First-principles data

With r²SCAN, we obtain for YCoGa5 in P4/mmm a Tc assuming an effective Coulomb repulsion μ* of 0.10 of 0.00 K and a Tc assuming an effective Coulomb repulsion μ* of 0.16 of 0.00 K.
With r²SCAN, we obtain for KBi2CuS4 in Cmc2_1 an rms vibrational amplitude of K in the a direction at 298 K of 0.133 Å, a √⟨u_b²⟩ of K at 298 K of 0.142 Å, a u_rms,∥c(K, 298 K) of 0.180 Å, an rms vibrational amplitude of Bi in the a direction at 298 K of 0.109 Å, a √⟨u_b²⟩ of Bi at 298 K of 0.122 Å and a u_rms,∥c(Bi, 298 K) of 0.122 Å.